Simulation summary

Dissolved Rh in Ni2Al3 (P-3m1) (rich limits set by the pure elements or spontaneous vacancies, ignoring other compounds) was studied in PBEsol on r2SCAN geometries (remark: the same calculation in r2SCAN missed its lab check), where its equilibrium activation energy for diffusion by the Ni vacancy mechanism, relative to its most stable site (Ni-rich limit) equals 4.67 eV and its equilibrium activation energy Q for diffusion via Ni vacancies in the Al-rich limit, measured from its lowest-energy site equals 3.12 eV.